Simulation summary

Crystal  Symmetry  System  Method  Conduction band minimum below the vacuum level [eV]
Ge3SeS2  P21/m  (001) surface, ending in Se over Ge, from the bulk band edges  r2SCAN+rVV10  4.32